crystal; case; functional; remark; result
bare Cu(111) surface; "reaction [C4H3S]* + Ru(tmm)(CO)3 → [C4H3S]Ru(tmm)(CO)2* + CO (Ru(tmm)(CO)3 = tricarbonyl(trimethylenemethane)ruthenium) at a full inhibitor layer of thiophene (bound by thiophene → C4H3S* + ½ H2; 4.7 per nm²), less one molecule per cell,, 1.48 nm² cell, gas at 10 Pa"; transition-state theory on r2SCAN+rVV10; "not checked against measurements; an unconfirmed saddle; the separated products may be too high; with estimated vibrations"; "log10(net TOF / s⁻¹) at 150 °C, without competing reactions -17.8; log10(net TOF / s⁻¹) at 250 °C, without competing reactions -14.6; log10(net TOF / s⁻¹) at 350 °C, without competing reactions -12.4"
OH-terminated monoclinic HfO2(-111) (2.3 terminal and 2.3 bridging OH nm⁻²); "reaction [C4H9S]* + HfCl4 → Cl* + [C4H9S]HfCl3* at a full inhibitor layer of butanethiol (bound by BuSH + OH* → C4H9S* + H2O; 3.8 per nm²), 1.31 nm² cell, gas at 10 Pa"; transition-state theory on optB88-vdW//r2SCAN+rVV10; "not checked against measurements; from a constrained structure, not a true saddle; in the adsorbed product the ligand only bridges to the surface; the product can fall back, so it assumes a further step that takes 1 s; the top may be a constrained point on the way into the layer; the top of the way in, as none of the reaction's own was located; with estimated vibrations"; "log10(net TOF / s⁻¹) at 150 °C, without competing reactions 2.9; log10(net TOF / s⁻¹) at 250 °C, without competing reactions 0.0; log10(net TOF / s⁻¹) at 350 °C, without competing reactions -2.3"
dried amorphous SiO2, with strained, exposed Si and 1.4 free OH per nm²; "reaction [C2H6N]* + Ru(EtCp)2 → EtCp* + [C2H6N]Ru(EtCp) (Ru(EtCp)2 = bis(ethylcyclopentadienyl)ruthenium) at a full inhibitor layer of (dimethylamino)trimethylsilane (bound by SiMe3(NMe2) → SiC3H9* + C2H6N*; 0.7 per nm²), 1.45 nm² cell, gas at 10 Pa"; transition-state theory on optB88-vdW//r2SCAN+rVV10; "not checked against measurements; a higher saddle may lie on the way; from a constrained structure, not a true saddle; one patch of a glass that a learned potential made; the slab has a lower form; with estimated vibrations"; "log10(net TOF / s⁻¹) at 150 °C, without competing reactions -40.7; log10(net TOF / s⁻¹) at 250 °C, without competing reactions -32.9; log10(net TOF / s⁻¹) at 350 °C, without competing reactions -28.2"
pristine (100) surface of TiN; "reaction LaCp3 → C15H14La* + H* (by C-H scission, with the H going to the surface's N; LaCp3 = tris(cyclopentadienyl)lanthanum), 1.16 nm² cell, gas at 10 Pa"; transition-state theory on r2SCAN+rVV10; "this method missed its lab check on sticking probabilities; the product can fall back, so it assumes a further step that takes 1 s; with estimated vibrations"; "log10(net TOF / s⁻¹) at 150 °C, without competing reactions -7.1; log10(net TOF / s⁻¹) at 250 °C, without competing reactions -8.2; log10(net TOF / s⁻¹) at 350 °C, without competing reactions -9.1; log10(net TOF / s⁻¹) at 450 °C, without competing reactions -9.8"